Calculations on monoclinic Sr₂Pd₄BiSb (C2/c, No. 15) with BEEF-vdW (remark: doubtful: it includes the strain energy of another functional's geometry) yield an energy of mixing from SrPd2Bi and SrPd2Sb in the Pmmn structure of -1.309 meV/atom.